DFT results

1. Sr2NiIrGa4 in Amm2: r2SCAN bulk modulus 66 GPa
2. V6GaAl in Pm-3: r2SCAN absorption of a small sphere in water (400 to 700 nm) 11 μm²/μm³, absorption of a small sphere in water (700 to 1350 nm) 4.2 μm²/μm³
3. triclinic C14H24Ag2F4O4S4 in P-1: r2SCAN+rVV10 elastic constant (C24) 0.1 GPa, elastic constant (C25) 0.3 GPa, elastic constant (C26) 2.1 GPa, elastic constant (C34) -4.5 GPa, elastic constant (C35) -1.5 GPa, elastic constant (C36) -0.1 GPa
4. Rb2AgBr3 in Pnma: r2SCAN+rVV10 mean electron effective mass 0.38 electron masses